* KNd2NbO6 (space group C2/m): r2SCAN meta-GGA volume per atom 15.2 A^3/atom
* MgSeO3 (space group C2/c): HSE06 hybrid DFT volume per atom 13.9 A^3/atom